Calculated properties

ruthenium (Ru) in P63/mmc, Br atom adsorption on the (0001) surface, A step (close-packed, square microfacet) of the unreconstructed stepped (01-19) surface, 10.5 Å mean terrace width, A/B steps alternating, 1 Br every 8.1 Å along the step by r2SCAN+rVV10 on rescaled PBEsol geometries (remark: this method missed its lab check) → energetic preference for the best step site over the best terrace site (positive for accumulation at steps) 0.20 eV, change in step formation energy per unit length when Br moves from a terrace site to a step site -25 meV/Å, log10 enrichment factor of the preferred step site over the preferred terrace site from dilute-limit Boltzmann statistics at 25 °C 3.4, log10 enrichment factor of the preferred step site over the preferred terrace site from dilute-limit Boltzmann statistics at 200 °C 2.2, log10 enrichment factor of the preferred step site over the preferred terrace site from dilute-limit Boltzmann statistics at 400 °C 1.5
copper (Cu) in Fm-3m, solute element Pd at the (100)-oriented free surface, Pd line density of one atom per 7.6 Å of ledge, unreconstructed vicinal (9 -1 1) face with ledges along [011] and terraces 11.4 Å across by DFT-PBEsol (remark: the same calculation in r2SCAN+rVV10 missed its lab check) → energetic preference for the best step site over the best terrace site (positive for accumulation at steps) 0.09 eV, change in step formation energy per unit length when Pd moves from a terrace site to a step site -12 meV/Å, log10 enrichment factor of the preferred step site over the preferred terrace site from dilute-limit Boltzmann statistics at 25 °C 1.5, log10 enrichment factor of the preferred step site over the preferred terrace site from dilute-limit Boltzmann statistics at 200 °C 1.0, log10 enrichment factor of the preferred step site over the preferred terrace site from dilute-limit Boltzmann statistics at 400 °C 0.7